formula, symmetry, system, theory, result
Sc2RhPd, P4/mmm, -, MACE-MPA-0 (machine-learned potential), C44 45.99 GPa; Voigt-Reuss-Hill Poisson ratio ν_VRH 0.340; polycrystalline longitudinal elastic wave velocity v_l 4.921 km s⁻¹; transverse sound velocity v_t of the polycrystalline aggregate 2.422 km s⁻¹; Debye characteristic temperature from elastic data 312.3 K
Ta3Nb3As3Sb2P, C2, -1.5% biaxial strain in the (001) plane, r²SCAN+SOC, calculated band gap E_g 0.0 eV
TiRh2, Cmmm, +1% biaxial strain in the (001) plane, DFT (PBEsol), softest optical mode frequency at q = 0 (negative if unstable) 108.4 1/cm
Cs2PbZn2O4, C2/m, -, DFT (PBEsol), m_e* 0.85 mₑ